Mo4ZrHfN6 [P312, #149], -0.5% equibiaxial strain in (0001) / PET-OMAD-S (machine-learned potential) / strain energy Es: 0.884 meV atom⁻¹ / ⟨σ∥⟩ (tension positive): -2.746 GPa
In6Sn [C2/m], -0.75% biaxial strain in the (001) plane / MACE-MPA-0 (machine-learned potential) (remark: doubtful: it relaxed to a cell whose proportions differ from the given one's by over 8%) / strain energy Es: 0.229 meV atom⁻¹ / ⟨σ∥⟩ (tension positive): -0.175 GPa
Zn5S4Se [R3m, #160], uniaxial strain ε = +1% along [0001] / PET-OMat-S (machine-learned potential) / strain energy Es: 0.695 meV atom⁻¹ / uniaxial tensile stress (negative in compression): 1.088 GPa
Ni3Pt2Co3 [P-4m2, #115], +2% equibiaxial strain in (001) / CHGNet 0.3.0 (machine-learned potential) / strain energy Es: 3.011 meV atom⁻¹ / ⟨σ∥⟩ (tension positive): 1.896 GPa
SnSi2Ge3 [I-4m2], +0.75% biaxial strain in the (001) plane / PBEsol / strain energy Es: 0.926 meV atom⁻¹ / ⟨σ∥⟩ (tension positive): 0.910 GPa
YAgCs2Cl6 [Fm-3m, #225], +1% equibiaxial strain in (001) / LDA / strain energy Es: 1.087 meV atom⁻¹ / ⟨σ∥⟩ (tension positive): 0.595 GPa
SnGeO4 [Cmmm, #65], uniaxial strain ε = -1.5% along [010] / rigid-ion Morse (force field) / strain energy Es: 3.625 meV atom⁻¹ / uniaxial tensile stress (negative in compression): -7.413 GPa
Mo2NbTa [Pmmm, #47], under +3% shear between [010] and [001] / PET-OMat-S (machine-learned potential) / strain energy Es: 3.995 meV atom⁻¹ / shear component of the stress tensor: 2.552 GPa
Bi3SbSTe5 [P1, #1], under +1.5% shear between [010] and [100] / r²SCAN+D3(BJ) / strain energy Es: 0.575 meV atom⁻¹ / shear component of the stress tensor: 0.373 GPa
Al8Co4Sc [I4/mmm, #139], -0.8% equibiaxial strain in (110) / PET-OMat-S (machine-learned potential) / strain energy Es: 1.455 meV atom⁻¹ / ⟨σ∥⟩ (tension positive): -2.114 GPa
ZnCd6S7 [Cm, #8], under +2.25% shear between [100] and [010] / PET-OMAD-S (machine-learned potential) / strain energy Es: 0.985 meV atom⁻¹ / shear component of the stress tensor: 0.589 GPa
Y5LaO9 [Cm, #8], +0.8% equibiaxial strain in (001) / PBE / strain energy Es: 1.337 meV atom⁻¹ / ⟨σ∥⟩ (tension positive): 1.968 GPa
Ge3Si5 [Amm2], -2.4% uniaxial strain along [010] / r²SCAN / strain energy Es: 6.368 meV atom⁻¹ / uniaxial tensile stress (negative in compression): -4.085 GPa
GaPb2SbO6 [P4/mmm, #123], +1% equibiaxial strain in (100) / PBEsol / strain energy Es: 2.335 meV atom⁻¹ / ⟨σ∥⟩ (tension positive): 2.929 GPa
Al4PbBaTe8 [P422, #89], -3% equibiaxial strain in (001) / SevenNet-l3i5 (machine-learned potential) / strain energy Es: 8.958 meV atom⁻¹ / ⟨σ∥⟩ (tension positive): -1.451 GPa
AlSc4YN6 [Pm, #6], under +3.6% shear between [001] and [010] / PET-MAD-S 1.6 (machine-learned potential) / strain energy Es: 6.371 meV atom⁻¹ / shear component of the stress tensor: 4.998 GPa